First-principles data

Ba2Pd3P in Pmm2; PET-OMat-S (machine-learned potential); frequency of the lowest Γ-point optical mode (negative values denote imaginary frequencies) 53.41 cm⁻¹